{"compound": "monoclinic AsBiTe2Y4", "space_group": "No. 10", "method": "r2SCAN+rVV10", "ρ × λ (worst axis) [×10⁻¹⁶ Ω m²]": 28.1}